Computed values

PBEsol gives a neutral O interstitial in As2FeAlO6 in R3m (40-atom cell, from the pure elements) a formation enthalpy of -0.03 eV. LAK gives neutral hafnium on the gallium site in Hf5Ga3 in P63/mcm (32-atom host supercell) an average DOS within approximately ±0.4 eV of the Fermi level of 0.663 states/eV per atom. PBEsol predicts that niobium phosphide in I41md has a formation energy per atom of -1.11 eV per atom. LDA predicts that Hg3ZnS3Se in Pm has an atomic volume of 23.9 Å3/atom. LAK gives a (010) slab of ordered Hf0.5Zr0.5O2 in Pmmn (5.4 Å slab) (remark: doubtful: it includes the strain energy of another functional's geometry) a surface energy γ of 1.93 J m-2. PBE predicts that a (11-20) slab of ordered AlP0.5As0.5 in R3m (9.9 Å slab) has an ionization potential of 5.48 eV. PBE+D3(BJ) gives BO2N in Pmm2 a computed bandgap of 0.36 eV. PW91 gives neutral antimony on the arsenic site (site 2 of 2) in ordered GaAs0.5Sb0.5 in Pmm2 (24-atom cell, chemical potentials of the pure elements) (remark: doubtful: it includes the strain energy of another functional's geometry) a formation enthalpy of 0.52 eV.